Calculated properties

Zn2MgSe3 (space group I-4m2), biaxial ε_∥ = -3%, (001) plane
functional: WC
volume: 23.0 Å³/atom

TiVSi2 (space group Pmn21)
functional: DFT-r2SCAN
density of states within about 0.2 eV of the Fermi level: 0.598 states/eV per atom

ordered Ba0.5Sr0.5PtGaSn2 (space group Amm2)
functional: DFT-HSE06
volume: 24.7 Å³/atom

SnCu2La2 (space group Immm)
functional: HISS+SOC
density of states within about 0.2 eV of the Fermi level: 0.589 states/eV per atom

MgPbSeS (space group I41md)
functional: DFT-PBEsol
computed smallest direct gap: 1.070 eV

CrB-type ScSi (space group Cmcm), -3% uniaxial deformation along [010]
functional: HISS
density of states within about 0.2 eV of the Fermi level: 0.383 states/eV per atom
mean Fermi velocity: 5.900 10⁵ m/s
energy relative to the unstrained cell: 13.83 meV/atom
uniaxial stress, positive in tension: -8.567 GPa

ordered MgAl0.5In1.5Se4 (space group R-3m)
functional: PET-OMAD-S (machine-learned potential)
bulk modulus: 57 GPa

rhombohedral TiBaO3, under 5 GPa pressure
functional: vdW-DF2
computed smallest direct gap: 2.628 eV
experiment: TiBaO3 (P4mm) at ambient pressure: smallest direct gap 3.05 eV (298 K, optical absorption)

Hg4Zn2Se5Te (space group P3m1)
functional: DFT-PBEsol
elastic constant C44: 14.44 GPa
Poisson's ratio (Hill average): 0.359
longitudinal speed of sound in a polycrystal: 3.146 km/s
transverse speed of sound in a polycrystal: 1.474 km/s
elastic Debye temperature: 163.6 K

defect chalcopyrite In2CdTe4, under 2 GPa pressure
functional: DFT-HSE06
computed band gap: 1.68 eV
experiment: In2CdTe4 (I-4) at ambient pressure: band gap 1.15 eV (293 K, indirect, unpolarized, optical absorption)

Cu2Ge2STe3 (space group R3m)
functional: MACE-MPA-0 (machine-learned potential)
energy of formation: -0.04 eV/atom

Ca2MgO3 (space group Immm), at 4.5 GPa
functional: r²SCAN+D4
lowest optical phonon at the zone centre (negative if imaginary): 97.55 cm⁻¹
mean electronic relative permittivity: 3.444
long-wavelength refractive index (mean over directions): 1.856

AuAgS2 (space group C2/m)
functional: DFT (LDA)
energy of formation: -0.10 eV/atom

Al3PdZr3Ge2 (space group P-62m)
functional: DFT-r2SCAN
volume: 17.5 Å³/atom

LaH2I (space group P-3m1), applied [11-20]–[0001] shear of +5.4%
functional: r²SCAN+rVV10+SOC
computed smallest direct gap: 2.927 eV

ordered Mg0.25Cd0.25Zn0.5Se (space group P-42m)
functional: mBEEF
hole mass (harmonic mean over directions): 0.403 m_e